Relaxed structures from a DFT study of Si on C's site at the Si core of the basal 90° Shockley partial in SiC (P63mc)

They can include metastable forms and reference structures, such as a clean host or a free molecule. Learned potentials proposed many of the starting structures, and made any amorphous part.

The defect in the dipole's cell (C447Si449), relaxed in r2SCAN:
896
Lattice="19.5527 -20.1928 -1.5565 17.7566 20.1928 1.5522 0 0 12.3107" pbc="T T T"
Si 8.973 -2.388 -0.185
C 8.888 -5.506 -0.063
C 17.578 -17.967 -0.014
Si 19.37 -17.347 -0.01
C 19.454 -15.454 -0.011
Si 15.935 -14.797 -0.013
Si 21.243 -14.831 -0.014
C 15.962 -12.907 -0.014
C 21.282 -12.927 -0.016
Si 14.199 -12.275 -0.014
Si 19.509 -12.288 -0.012
Si 24.858 -12.309 -0.021
C 14.189 -10.401 -0.018
C 19.514 -10.393 -0.013
C 24.877 -10.394 -0.02
Si 12.418 -9.79 -0.017
Si 17.733 -9.764 -0.014
Si 23.085 -9.754 -0.045
Si 28.458 -9.759 -0.022
C 12.405 -7.916 -0.02
C 17.716 -7.87 -0.011
C 23.079 -7.837 -0.017
C 28.453 -7.828 -0.011
Si 8.88 -7.354 -0.035
Si 14.164 -7.28 -0.014
Si 19.486 -7.235 -0.01
Si 24.864 -7.193 -0.011
Si 30.243 -7.203 -0.017
C 14.125 -5.403 -0.01
C 19.432 -5.343 -0.009
C 24.831 -5.279 -0.004
C 30.265 -5.286 -0.021
Si 10.642 -4.887 -0.019
Si 5.409 -4.816 -0.021
Si 15.869 -4.745 -0.008
Si 21.196 -4.691 -0.013
Si 32.085 -4.688 -0.011
Si 26.622 -4.613 0.031
C 10.652 -3.057 -0.009
C 5.492 -2.932 -0.019
C 15.77 -2.854 0
C 21.081 -2.799 -0.013
C 32.166 -2.782 -0.016
Si 13.985 -2.252 0.003
Si 3.792 -2.244 0.011
Si 19.262 -2.189 -0.007
Si 24.642 -2.109 0.011
Si 30.377 -2.105 -0.029
C 13.783 -0.365 0.027
C 19.054 -0.306 -0.003
C 36.013 -0.306 -0.006
C 26.565 -2.679 0.092
C 4.057 -0.354 0.071
Si 5.934 0.237 0.123
Si 11.99 0.228 0.07
Si 27.169 0.54 0.371
Si 9.406 0.202 1.201
C 8.072 -3.031 1.362
Si 25.078 0.538 1.404
C 8.97 2.093 1.412
C 20.232 -17.989 1.532
C 22.125 -15.49 1.518
C 16.801 -15.435 1.526
Si 23.922 -14.862 1.521
Si 18.579 -14.813 1.524
C 13.321 -12.882 1.527
C 18.614 -12.916 1.523
C 23.956 -12.944 1.521
Si 16.846 -12.282 1.522
Si 22.18 -12.302 1.52
C 11.542 -10.41 1.525
C 16.827 -10.399 1.509
C 22.191 -10.392 1.459
C 27.577 -10.409 1.509
Si 9.767 -9.807 1.523
Si 15.063 -9.775 1.518
Si 20.403 -9.75 1.524
Si 25.812 -9.753 1.503
C 9.761 -7.943 1.511
C 15.053 -7.891 1.523
C 20.392 -7.847 1.533
C 25.778 -7.825 1.524
Si 11.525 -7.325 1.525
Si 16.813 -7.251 1.524
Si 22.167 -7.193 1.512
Si 27.561 -7.181 1.532
C 6.256 -5.459 1.516
C 11.506 -5.464 1.529
C 16.767 -5.365 1.529
C 22.114 -5.307 1.523
C 27.563 -5.261 1.546
Si 8.028 -4.879 1.457
Si 13.238 -4.786 1.529
Si 18.52 -4.713 1.526
Si 23.894 -4.663 1.531
Si 29.389 -4.652 1.532
C 2.89 -2.876 1.541
C 13.165 -2.895 1.541
C 18.408 -2.823 1.531
C 23.775 -2.771 1.535
C 29.457 -2.755 1.533
Si 6.373 -2.363 1.526
Si 11.394 -2.311 1.526
Si 16.606 -2.212 1.54
Si 21.936 -2.168 1.532
Si 33.119 -2.173 1.527
C 1.346 -0.323 1.55
C 21.691 -0.286 1.53
C 33.361 -0.281 1.5
Si 19.892 0.333 1.54
Si 35.163 0.334 1.524
Si 29.927 0.397 1.524
C 3.357 2.182 1.547
C 14.383 2.179 1.55
C 19.724 2.224 1.542
Si 5.185 2.79 1.543
Si 10.755 2.756 1.515
Si 16.154 2.823 1.546
Si 21.468 2.868 1.54
Si 31.856 2.894 1.543
C 5.252 4.693 1.534
C 10.692 4.658 1.53
C 16.069 4.713 1.542
C 21.395 4.752 1.545
C 31.917 4.779 1.542
Si 7.06 5.306 1.508
Si 12.473 5.315 1.539
Si 17.839 5.356 1.543
Si 28.423 5.459 1.548
C 7.083 7.229 1.526
C 12.451 7.226 1.54
C 17.8 7.251 1.543
C 23.118 7.284 1.547
C 28.422 7.323 1.542
Si 10.664 7.854 1.536
Si 16.016 7.87 1.543
Si 21.341 7.887 1.544
Si 26.647 7.916 1.548
C 10.677 9.773 1.538
C 16.012 9.764 1.544
C 21.329 9.765 1.542
C 26.638 9.776 1.538
Si 14.237 10.402 1.544
Si 19.559 10.395 1.543
Si 24.864 10.382 1.54
C 24.863 12.249 1.535
C 14.256 12.309 1.547
C 19.572 12.285 1.544
Si 16.044 12.929 1.547
Si 21.347 12.897 1.542
C 16.098 14.823 1.549
C 21.39 14.778 1.543
Si 17.893 15.447 1.549
Si 27.664 -2.087 1.607
C 11.155 -0.422 1.592
C 16.39 -0.327 1.558
Si 3.155 0.293 1.566
Si 14.569 0.286 1.583
C 30.081 2.29 1.558
C 24.91 2.389 1.551
Si 26.661 2.993 1.602
C 26.663 4.848 1.573
Si 23.146 5.405 1.551
C 18.006 17.343 1.555
Si 16.258 17.993 1.552
C 28.157 -0.235 1.736
C 6.746 -0.529 1.757
C 8.277 -0.53 2.47
Si 23.211 -9.665 2.861
Si 8.808 -2.36 2.905
Si 21.225 -14.872 3.042
C 21.257 -12.991 3.026
C 19.449 -10.394 3.028
C 24.942 -10.397 3.026
Si 17.694 -9.765 3.041
C 23.102 -7.778 3.028
Si 8.88 -7.341 3.045
C 8.877 -5.481 3.02
Si 10.616 -4.832 3.049
Si 24.683 -2.113 3.044
C 24.409 -0.232 3.001
C 30.82 -0.247 3.014
Si 22.553 0.365 3.049
Si 7.945 2.715 2.97
C 7.96 4.638 3.024
C 17.569 -17.972 3.065
Si 19.36 -17.357 3.068
C 19.439 -15.471 3.064
Si 15.946 -14.782 3.066
C 15.971 -12.897 3.066
Si 14.203 -12.276 3.067
Si 19.501 -12.294 3.063
Si 24.866 -12.32 3.053
C 14.195 -10.403 3.064
Si 12.423 -9.794 3.063
Si 28.447 -9.759 3.063
C 12.412 -7.926 3.059
C 17.705 -7.868 3.062
C 28.448 -7.828 3.074
Si 14.166 -7.282 3.062
Si 19.468 -7.21 3.058
Si 24.88 -7.166 3.058
Si 30.24 -7.204 3.076
C 14.129 -5.405 3.064
C 19.425 -5.329 3.063
C 24.844 -5.265 3.067
C 30.267 -5.286 3.084
Si 5.409 -4.822 3.065
Si 15.87 -4.743 3.07
Si 21.197 -4.699 3.069
Si 32.091 -4.696 3.074
Si 26.631 -4.606 3.076
C 5.497 -2.945 3.072
C 10.574 -2.937 3.056
C 15.768 -2.85 3.077
C 21.078 -2.808 3.071
C 32.185 -2.801 3.078
C 26.576 -2.678 3.079
Si 3.786 -2.253 3.08
Si 13.977 -2.246 3.085
Si 19.26 -2.193 3.073
Si 30.415 -2.109 3.07
C 3.974 -0.357 3.109
C 13.698 -0.365 3.14
C 19.044 -0.31 3.072
C 36.002 -0.306 3.075
Si 5.767 0.232 3.144
Si 0.505 0.314 3.092
Si 17.245 0.314 3.085
Si 32.564 0.361 3.052
C 6.073 2.12 3.063
C 11.664 2.119 3.086
C 17.07 2.207 3.082
C 22.353 2.251 3.081
C 32.708 2.255 3.076
C 27.525 2.379 3.148
Si 2.491 2.814 3.087
Si 13.454 2.783 3.089
Si 18.825 2.846 3.079
Si 24.07 2.932 3.101
Si 34.483 2.868 3.076
Si 29.275 3.001 3.093
C 13.379 4.681 3.08
C 18.741 4.732 3.081
C 24.029 4.803 3.101
C 29.298 4.852 3.082
Si 9.764 5.277 3.064
Si 15.159 5.336 3.082
Si 20.5 5.375 3.082
Si 25.781 5.446 3.107
Si 31.067 5.437 3.081
C 9.768 7.206 3.073
C 15.126 7.239 3.082
C 20.463 7.263 3.083
C 25.767 7.312 3.091
Si 7.991 7.862 3.066
Si 13.338 7.86 3.082
Si 18.684 7.878 3.082
Si 23.992 7.904 3.086
Si 29.306 7.919 3.082
C 13.34 9.767 3.083
C 18.674 9.765 3.082
C 23.981 9.77 3.08
Si 11.563 10.42 3.081
Si 16.902 10.399 3.083
Si 22.21 10.39 3.081
C 11.574 12.345 3.085
C 16.921 12.297 3.085
C 22.216 12.269 3.08
Si 18.701 12.916 3.084
Si 23.989 12.866 3.074
Si 13.371 12.952 3.084
C 18.755 14.805 3.087
C 13.415 14.852 3.085
Si 20.54 15.424 3.085
Si 15.225 15.466 3.087
C 15.33 17.365 3.088
Si 18.913 17.975 3.094
Si 11.82 0.219 3.187
Si 27.876 0.567 3.442
Si 8.339 0.21 4.293
C 8.058 -3.009 4.496
Si 29.97 0.541 4.472
C 8.797 2.078 4.502
C 20.229 -17.989 4.607
C 22.119 -15.478 4.603
C 16.8 -15.437 4.606
Si 23.95 -14.9 4.596
Si 18.581 -14.819 4.606
C 24.003 -13.012 4.596
C 13.318 -12.888 4.606
C 18.618 -12.918 4.605
Si 22.178 -12.575 4.602
Si 16.85 -12.28 4.606
C 11.543 -10.41 4.603
C 16.842 -10.394 4.606
Si 22.194 -10.415 4.604
C 27.552 -10.407 4.6
Si 9.768 -9.808 4.598
Si 15.069 -9.773 4.604
Si 20.167 -9.673 4.606
Si 25.776 -9.742 4.603
C 9.762 -7.946 4.584
C 15.053 -7.889 4.604
C 20.345 -7.794 4.607
C 25.763 -7.815 4.608
Si 11.524 -7.322 4.589
Si 16.814 -7.252 4.606
Si 22.171 -7.232 4.607
Si 27.551 -7.173 4.613
C 6.257 -5.465 4.597
C 11.505 -5.458 4.582
C 16.767 -5.366 4.609
C 22.125 -5.324 4.608
C 27.541 -5.236 4.626
Si 8.02 -4.87 4.556
Si 13.245 -4.797 4.603
Si 18.52 -4.714 4.61
Si 23.905 -4.66 4.607
Si 29.344 -4.601 4.609
C 2.892 -2.87 4.621
C 13.18 -2.917 4.613
C 18.407 -2.825 4.613
C 23.808 -2.758 4.599
C 29.341 -2.627 4.605
Si 11.413 -2.364 4.626
Si 6.377 -2.303 4.608
Si 16.608 -2.213 4.617
Si 21.948 -2.165 4.602
Si 33.129 -2.175 4.609
C 1.361 -0.324 4.64
C 16.403 -0.328 4.624
C 21.692 -0.287 4.58
C 33.36 -0.284 4.607
Si 14.594 0.288 4.64
Si 19.89 0.332 4.602
Si 35.158 0.332 4.617
Si 25.118 0.391 4.6
C 3.37 2.177 4.633
C 14.398 2.181 4.623
C 19.719 2.223 4.617
C 24.957 2.288 4.632
C 30.139 2.392 4.621
Si 10.685 2.683 4.598
Si 5.207 2.765 4.622
Si 16.161 2.826 4.621
Si 21.461 2.868 4.617
Si 31.89 2.937 4.617
C 10.658 4.618 4.61
C 5.266 4.663 4.605
C 16.073 4.715 4.62
C 21.393 4.753 4.621
C 26.661 4.835 4.649
C 31.938 4.809 4.618
Si 7.071 5.288 4.585
Si 12.455 5.295 4.616
Si 17.841 5.357 4.62
Si 23.14 5.418 4.627
Si 28.424 5.449 4.631
C 7.091 7.218 4.6
C 12.441 7.215 4.618
C 17.801 7.252 4.621
C 23.114 7.291 4.624
C 28.423 7.317 4.623
Si 10.659 7.854 4.614
Si 16.017 7.87 4.62
Si 21.339 7.891 4.622
Si 26.648 7.915 4.626
C 10.669 9.773 4.619
C 16.011 9.765 4.621
C 21.327 9.767 4.62
C 26.639 9.774 4.616
Si 14.235 10.405 4.621
Si 19.558 10.396 4.621
Si 24.866 10.384 4.617
C 14.255 12.312 4.623
C 19.572 12.285 4.622
C 24.865 12.254 4.612
Si 16.043 12.93 4.623
Si 21.346 12.896 4.62
C 16.097 14.824 4.625
C 21.389 14.776 4.622
Si 17.893 15.448 4.626
C 18.005 17.346 4.632
Si 16.254 17.992 4.629
Si 27.383 -2.056 4.674
C 6.594 -0.408 4.687
Si 3.181 0.288 4.667
Si 26.668 2.975 4.675
C 11.024 -0.535 4.836
C 26.894 -0.227 4.799
C 9.481 -0.556 5.513
Si 8.973 -2.388 5.97
C 17.574 -17.973 6.141
Si 19.364 -17.358 6.146
C 19.441 -15.472 6.147
Si 15.936 -14.796 6.144
C 15.965 -12.905 6.144
Si 14.2 -12.274 6.144
Si 19.502 -12.295 6.146
Si 24.864 -12.317 6.14
C 14.193 -10.4 6.144
Si 12.42 -9.79 6.141
Si 28.447 -9.76 6.142
C 12.406 -7.916 6.137
C 28.448 -7.828 6.147
Si 8.88 -7.354 6.12
Si 14.164 -7.281 6.144
Si 30.24 -7.204 6.139
C 8.888 -5.505 6.092
C 14.126 -5.404 6.147
C 30.265 -5.286 6.135
Si 10.642 -4.887 6.136
Si 5.409 -4.816 6.134
Si 15.87 -4.745 6.149
Si 21.199 -4.697 6.147
Si 32.085 -4.688 6.144
C 10.652 -3.057 6.146
C 5.491 -2.93 6.136
C 21.084 -2.803 6.144
C 32.165 -2.783 6.139
Si 30.377 -2.105 6.127
C 24.233 -0.256 6.104
C 36.011 -0.308 6.149
C 30.643 -0.214 6.079
Si 22.488 0.356 6.129
Si 32.496 0.371 6.124
C 11.69 2.121 6.142
Si 7.955 2.718 6.09
C 7.962 4.641 6.125
Si 9.763 5.281 6.144
Si 7.984 7.863 6.146
Si 21.228 -14.873 6.168
C 21.258 -12.992 6.18
C 19.449 -10.394 6.183
C 24.941 -10.396 6.179
Si 17.694 -9.764 6.17
C 17.706 -7.867 6.15
C 23.102 -7.778 6.186
Si 19.469 -7.209 6.156
Si 24.879 -7.164 6.157
C 19.427 -5.327 6.155
C 24.841 -5.262 6.154
Si 26.628 -4.604 6.187
C 15.771 -2.854 6.156
C 26.569 -2.674 6.248
Si 13.986 -2.253 6.158
Si 3.791 -2.244 6.166
Si 19.263 -2.192 6.15
Si 24.642 -2.109 6.168
C 4.056 -0.353 6.226
C 13.783 -0.365 6.182
C 19.054 -0.308 6.153
Si 11.99 0.228 6.226
Si 0.5 0.314 6.167
Si 17.239 0.314 6.166
C 6.102 2.131 6.183
C 17.068 2.206 6.163
C 22.345 2.25 6.152
C 32.696 2.256 6.155
C 27.513 2.357 6.227
Si 2.485 2.819 6.167
Si 13.466 2.795 6.153
Si 18.824 2.843 6.159
Si 24.064 2.937 6.155
Si 29.267 2.948 6.176
Si 34.478 2.864 6.158
C 13.384 4.688 6.156
C 18.741 4.73 6.16
C 24.027 4.805 6.159
C 29.291 4.821 6.168
Si 15.162 5.339 6.157
Si 20.5 5.374 6.161
Si 25.781 5.444 6.181
Si 31.061 5.426 6.159
C 9.765 7.21 6.152
C 15.127 7.24 6.158
C 20.463 7.262 6.161
C 25.767 7.311 6.167
Si 13.339 7.859 6.156
Si 18.684 7.878 6.16
Si 23.992 7.903 6.163
Si 29.306 7.921 6.159
C 13.341 9.765 6.158
C 18.674 9.765 6.16
C 23.981 9.77 6.157
Si 11.564 10.415 6.159
Si 16.901 10.399 6.16
Si 22.21 10.389 6.158
C 11.58 12.333 6.163
C 16.92 12.297 6.162
C 22.216 12.268 6.158
Si 13.373 12.949 6.164
Si 18.701 12.917 6.162
Si 23.99 12.864 6.153
C 13.42 14.848 6.167
C 18.755 14.807 6.164
Si 20.54 15.427 6.163
Si 15.227 15.465 6.166
C 15.336 17.362 6.169
Si 18.914 17.975 6.174
Si 23.211 -9.664 6.348
Si 5.934 0.236 6.278
Si 27.169 0.54 6.527
Si 9.406 0.202 7.357
C 8.072 -3.031 7.518
Si 8.028 -4.879 7.612
Si 25.078 0.538 7.56
C 8.97 2.093 7.569
C 20.232 -17.989 7.689
C 22.125 -15.491 7.695
C 16.801 -15.435 7.683
Si 23.922 -14.862 7.677
Si 18.579 -14.813 7.684
C 13.321 -12.882 7.683
C 18.613 -12.916 7.685
C 23.956 -12.944 7.676
Si 16.846 -12.282 7.686
Si 22.18 -12.302 7.685
C 11.542 -10.41 7.682
C 16.827 -10.399 7.698
C 22.191 -10.393 7.75
C 27.577 -10.409 7.693
Si 9.767 -9.807 7.679
Si 15.063 -9.775 7.69
Si 20.403 -9.75 7.688
Si 25.812 -9.753 7.703
C 9.761 -7.943 7.667
C 15.053 -7.891 7.683
C 20.392 -7.847 7.681
C 25.778 -7.825 7.691
Si 11.524 -7.325 7.681
Si 16.813 -7.251 7.688
Si 22.167 -7.193 7.703
Si 27.561 -7.181 7.693
C 6.256 -5.459 7.671
C 11.506 -5.464 7.684
C 16.767 -5.365 7.689
C 22.114 -5.307 7.695
C 27.563 -5.261 7.703
Si 13.238 -4.786 7.685
Si 18.519 -4.713 7.692
Si 23.894 -4.663 7.691
Si 29.389 -4.652 7.689
C 2.89 -2.876 7.697
C 13.165 -2.895 7.697
C 18.408 -2.823 7.692
C 23.775 -2.772 7.692
C 29.457 -2.755 7.689
Si 6.373 -2.363 7.681
Si 11.394 -2.311 7.681
Si 16.606 -2.212 7.697
Si 21.936 -2.168 7.688
Si 33.119 -2.174 7.683
C 11.155 -0.422 7.747
C 1.346 -0.324 7.707
C 16.389 -0.327 7.714
C 21.691 -0.287 7.686
C 33.36 -0.282 7.656
Si 3.153 0.293 7.723
Si 14.569 0.286 7.738
Si 19.892 0.333 7.696
Si 35.16 0.331 7.679
Si 29.927 0.397 7.68
C 3.355 2.183 7.707
C 14.382 2.179 7.705
C 19.724 2.224 7.697
C 30.081 2.29 7.714
C 24.91 2.39 7.707
Si 5.187 2.779 7.705
Si 10.754 2.756 7.67
Si 16.154 2.823 7.701
Si 21.468 2.868 7.695
Si 31.856 2.894 7.699
C 5.259 4.673 7.7
C 10.691 4.659 7.686
C 16.069 4.713 7.698
C 21.395 4.752 7.7
C 26.663 4.848 7.729
C 31.918 4.78 7.698
Si 7.063 5.302 7.666
Si 12.472 5.315 7.695
Si 17.839 5.356 7.698
Si 23.146 5.405 7.706
Si 28.424 5.459 7.703
C 7.089 7.226 7.686
C 12.449 7.226 7.696
C 17.8 7.251 7.698
C 23.118 7.284 7.702
C 28.423 7.323 7.698
Si 10.662 7.854 7.693
Si 16.016 7.87 7.698
Si 21.341 7.888 7.699
Si 26.648 7.916 7.703
C 10.67 9.773 7.698
C 16.011 9.765 7.699
C 21.329 9.765 7.698
C 26.64 9.777 7.693
Si 14.235 10.402 7.699
Si 19.559 10.395 7.698
Si 24.864 10.383 7.695
C 24.864 12.249 7.69
C 14.255 12.309 7.702
C 19.572 12.286 7.7
Si 16.043 12.929 7.702
Si 21.347 12.897 7.697
C 16.098 14.823 7.704
C 21.39 14.778 7.698
Si 17.893 15.447 7.705
C 18.006 17.342 7.711
Si 16.258 17.991 7.707
Si 27.663 -2.087 7.764
Si 26.661 2.994 7.758
C 6.746 -0.528 7.914
C 28.157 -0.236 7.893
C 8.277 -0.53 8.626
Si 8.807 -2.36 9.061
Si 7.945 2.715 9.128
C 17.574 -17.967 9.221
Si 19.366 -17.346 9.224
C 19.451 -15.453 9.222
Si 15.945 -14.783 9.223
Si 21.241 -14.83 9.223
C 15.969 -12.899 9.224
C 21.28 -12.926 9.222
Si 14.201 -12.277 9.224
Si 19.508 -12.288 9.221
Si 24.86 -12.311 9.214
C 14.191 -10.404 9.226
C 19.513 -10.393 9.223
C 24.878 -10.395 9.224
Si 12.42 -9.794 9.221
Si 17.731 -9.766 9.225
Si 28.458 -9.758 9.227
C 12.411 -7.926 9.216
C 17.715 -7.871 9.223
C 23.079 -7.838 9.231
C 28.453 -7.828 9.232
Si 8.879 -7.341 9.2
Si 14.166 -7.281 9.22
Si 19.485 -7.236 9.224
Si 24.865 -7.194 9.226
Si 30.243 -7.203 9.232
C 8.876 -5.481 9.175
C 14.128 -5.404 9.22
C 19.43 -5.345 9.227
C 24.834 -5.283 9.225
C 30.267 -5.286 9.24
Si 5.409 -4.822 9.22
Si 10.615 -4.832 9.204
Si 15.868 -4.743 9.227
Si 21.194 -4.693 9.229
Si 32.092 -4.695 9.23
Si 26.625 -4.616 9.232
C 5.497 -2.945 9.228
C 10.574 -2.937 9.211
C 15.767 -2.85 9.233
C 21.075 -2.804 9.227
C 32.185 -2.801 9.234
C 26.573 -2.683 9.234
Si 3.786 -2.254 9.236
Si 13.976 -2.246 9.241
Si 19.259 -2.191 9.231
Si 24.683 -2.113 9.2
Si 30.415 -2.109 9.226
C 19.044 -0.309 9.229
C 36.002 -0.306 9.23
C 24.409 -0.232 9.157
C 30.82 -0.247 9.17
Si 0.505 0.314 9.249
Si 17.245 0.315 9.241
Si 22.553 0.365 9.204
Si 32.564 0.361 9.207
C 6.073 2.12 9.226
C 11.664 2.119 9.241
C 17.07 2.207 9.237
C 22.353 2.251 9.236
C 32.708 2.255 9.232
Si 13.454 2.783 9.245
Si 18.825 2.846 9.234
Si 34.483 2.868 9.232
Si 29.275 3 9.248
C 7.96 4.638 9.183
C 13.379 4.681 9.236
C 18.741 4.732 9.236
C 29.297 4.852 9.238
Si 9.764 5.277 9.221
Si 15.159 5.336 9.237
Si 20.5 5.375 9.238
Si 31.067 5.437 9.237
C 9.768 7.206 9.232
C 15.126 7.239 9.237
C 20.463 7.263 9.238
C 25.767 7.312 9.246
Si 7.991 7.862 9.228
Si 13.338 7.86 9.237
Si 18.684 7.878 9.237
Si 23.992 7.904 9.241
Si 29.306 7.919 9.237
C 13.34 9.767 9.239
C 18.674 9.765 9.237
C 23.981 9.77 9.235
Si 11.563 10.42 9.238
Si 16.902 10.399 9.238
Si 22.21 10.39 9.236
C 11.574 12.345 9.241
C 16.921 12.297 9.24
C 22.216 12.269 9.235
Si 18.701 12.916 9.239
Si 23.989 12.867 9.229
Si 13.371 12.952 9.239
C 18.755 14.805 9.242
C 13.415 14.852 9.241
Si 20.54 15.424 9.24
Si 15.225 15.466 9.243
C 15.33 17.364 9.244
Si 23.086 -9.755 9.254
C 3.974 -0.357 9.266
C 13.698 -0.365 9.295
Si 5.768 0.233 9.303
Si 11.82 0.219 9.342
C 27.525 2.379 9.304
Si 2.491 2.813 9.253
Si 24.07 2.933 9.256
C 24.029 4.803 9.256
Si 25.781 5.446 9.262
Si 18.913 17.974 9.25
Si 27.875 0.567 9.599
Si 8.339 0.21 10.449
Si 29.97 0.541 10.628
C 9.761 -7.946 10.739
Si 11.522 -7.322 10.745
C 11.504 -5.458 10.737
Si 8.02 -4.87 10.711
C 8.058 -3.01 10.651
C 21.692 -0.285 10.735
C 8.799 2.078 10.659
Si 7.067 5.293 10.743
C 20.231 -17.983 10.762
C 22.121 -15.47 10.758
C 16.802 -15.436 10.761
Si 23.921 -14.852 10.752
Si 18.582 -14.811 10.762
C 13.316 -12.89 10.762
C 18.619 -12.913 10.761
C 23.956 -12.939 10.752
Si 16.852 -12.282 10.762
Si 22.178 -12.298 10.757
C 11.538 -10.41 10.758
C 16.85 -10.397 10.761
C 22.188 -10.397 10.759
C 27.554 -10.408 10.755
Si 9.765 -9.808 10.753
Si 15.074 -9.774 10.76
Si 20.405 -9.76 10.761
Si 25.775 -9.752 10.758
C 15.057 -7.889 10.759
C 20.392 -7.855 10.762
C 25.769 -7.826 10.763
Si 16.819 -7.253 10.761
Si 22.169 -7.213 10.762
Si 27.552 -7.175 10.769
C 6.257 -5.465 10.752
C 16.767 -5.368 10.764
C 22.122 -5.315 10.764
C 27.538 -5.24 10.781
Si 13.243 -4.796 10.758
Si 18.521 -4.72 10.765
Si 23.903 -4.662 10.762
Si 29.343 -4.602 10.765
C 2.892 -2.87 10.777
C 13.179 -2.917 10.768
C 18.407 -2.828 10.768
C 23.808 -2.759 10.754
C 29.339 -2.628 10.761
Si 11.413 -2.364 10.781
Si 6.377 -2.304 10.765
Si 16.608 -2.213 10.772
Si 21.948 -2.163 10.758
Si 33.13 -2.174 10.764
Si 27.381 -2.06 10.829
C 6.595 -0.409 10.844
C 1.361 -0.323 10.797
C 16.404 -0.328 10.779
C 33.362 -0.282 10.762
Si 3.182 0.289 10.824
Si 14.594 0.288 10.796
Si 19.89 0.334 10.757
Si 35.16 0.335 10.772
Si 25.118 0.391 10.755
C 3.372 2.177 10.793
C 14.398 2.181 10.778
C 19.719 2.225 10.772
C 24.957 2.288 10.788
C 30.139 2.392 10.777
Si 10.685 2.683 10.754
Si 5.205 2.776 10.784
Si 16.161 2.826 10.776
Si 21.462 2.868 10.773
Si 31.89 2.937 10.773
Si 26.667 2.975 10.831
C 10.659 4.618 10.766
C 5.259 4.683 10.772
C 16.073 4.715 10.775
C 21.393 4.753 10.776
C 26.66 4.835 10.804
C 31.937 4.808 10.774
Si 12.456 5.295 10.772
Si 17.841 5.358 10.775
Si 23.14 5.418 10.782
Si 28.423 5.448 10.786
C 7.086 7.222 10.76
C 12.443 7.215 10.774
C 17.802 7.252 10.776
C 23.114 7.292 10.779
C 28.422 7.316 10.778
Si 10.662 7.854 10.771
Si 16.017 7.87 10.775
Si 21.339 7.891 10.777
Si 26.648 7.915 10.781
C 10.676 9.773 10.778
C 16.012 9.765 10.776
C 21.327 9.767 10.775
C 26.638 9.774 10.771
Si 14.237 10.405 10.776
Si 19.558 10.396 10.776
Si 24.865 10.384 10.772
C 14.256 12.312 10.778
C 19.571 12.285 10.778
C 24.864 12.254 10.767
Si 16.044 12.93 10.778
Si 21.346 12.896 10.775
C 16.098 14.824 10.781
C 21.389 14.776 10.777
Si 17.893 15.448 10.782
C 18.005 17.346 10.788
Si 16.255 17.992 10.785
C 11.024 -0.534 10.991
C 26.893 -0.229 10.954
C 9.481 -0.557 11.669
C 30.644 -0.214 12.234
Si 7.956 2.72 12.246
C 24.233 -0.256 12.259
Si 0.501 0.318 12.322
Si 17.239 0.315 12.321
Si 22.489 0.356 12.285
Si 32.497 0.371 12.28
C 6.103 2.135 12.339
C 11.691 2.12 12.297
C 17.068 2.206 12.318
C 22.345 2.25 12.307
C 32.697 2.257 12.31
Si 2.487 2.827 12.322
Si 13.466 2.795 12.308
Si 18.825 2.843 12.314
Si 24.064 2.937 12.31
Si 29.266 2.948 12.331
Si 34.48 2.866 12.313
C 7.962 4.643 12.281
C 13.385 4.688 12.311
C 18.741 4.731 12.315
C 24.026 4.805 12.314
C 29.29 4.821 12.324
Si 9.763 5.282 12.3
Si 15.163 5.339 12.312
Si 20.501 5.374 12.316
Si 25.781 5.444 12.336
Si 31.059 5.425 12.315
C 9.766 7.21 12.307
C 15.129 7.24 12.313
C 20.464 7.263 12.316
C 25.767 7.311 12.322
Si 7.986 7.864 12.302
Si 13.341 7.859 12.311
Si 18.684 7.878 12.316
Si 23.992 7.903 12.318
Si 29.304 7.92 12.315
C 13.346 9.765 12.314
C 18.674 9.765 12.315
C 23.981 9.77 12.312
Si 11.572 10.415 12.315
Si 16.902 10.399 12.316
Si 22.21 10.389 12.314
C 11.583 12.334 12.318
C 16.92 12.297 12.317
C 22.216 12.268 12.313
Si 13.375 12.95 12.319
Si 18.701 12.917 12.317
Si 23.99 12.864 12.308
C 13.421 14.849 12.323
C 18.755 14.807 12.319
Si 20.54 15.426 12.319
Si 15.228 15.466 12.321
C 15.337 17.363 12.325
Si 18.915 17.975 12.33
C 27.513 2.356 12.382
